First-principles data

Crystal; Case; Method; Br(4p) character of the attached electron's orbital at the anion's equilibrium geometry [%]; S(3p) character of the attached electron's orbital at the anion's equilibrium geometry [%]; F(2p) character of the attached electron's orbital at the anion's equilibrium geometry [%]
gaseous SF3Br; name: bromotrifluorosulfur; ωB97M-V//ωB97X-D3(BJ); 66; 25; 5